[transition-state theory on ωB97M-V//r2SCAN+rVV10] a-SiO2 with an OH site density of 4.1 sites/nm², reaction O-[C3H9Si]* + MoOF4 → O-MoOF3* + [C3H9Si]F at a full inhibitor layer of (dimethylamino)trimethylsilane (bound by SiMe3(NMe2) + H* → SiC3H9* + C2H7N; 2.8 per nm²), 1.45 nm² supercell, gas pressure 10 Pa (remark: not checked against measurements; an unconfirmed saddle; one patch of a glass that a learned potential made; the slab has a lower form; with estimated vibrations): activation energy for reaction out of the adsorbed state from the Arrhenius equation at 400 °C = 1.00 eV, log10 of the forward rate constant from the adsorbed state (s⁻¹) at 400 °C = 3.8, lg(k_rev/s⁻¹), T = 400 °C = 2.3, lg of the reactive collision probability at the surface at 400 °C = -9.5